Calculated properties

amorphous In-Ga-Zn-O (In:Ga:Zn = 3:2:1), O atom (bonded to 2 In, 1 Ga and 1 Zn; 3.40 Å from the defect) at an O vacancy holding two H (charge 0; as two H on metals; the missing O was bonded to 2 In and 2 Ga; nearest metals Ga at 1.6 Å, Ga at 1.9 Å, In at 2.9 Å, In at 3.4 Å and In at 3.5 Å) by r²SCAN (remark: not checked against measurements; a learned potential made the glass; includes a lasting rearrangement of the glass; with the core hole its sign may differ) -> initial-state O 1s core-level binding energy shift relative to the O average in the defect-free film 1.04 eV, defect-induced initial-state shift in the O 1s binding energy of the same atom 0.57 eV
amorphous In-Zn mixed oxide with a molar In-to-Zn ratio of 5:1, O atom (bonded to 3 In and 1 Zn; 3.58 Å from the defect) at interstitial H (charge +1; as a hydroxyl; nearest metals Zn at 2.4 Å, In at 2.6 Å, In at 2.7 Å, In at 2.8 Å and Zn at 2.8 Å) by r²SCAN (remark: not checked against measurements; a learned potential made the glass; without the cell's charged background, about 0.2 eV higher per unit of positive charge; with the core hole its sign may differ) -> initial-state O 1s core-level binding energy shift relative to the O average in the defect-free film 0.17 eV, defect-induced initial-state shift in the O 1s binding energy of the same atom -0.01 eV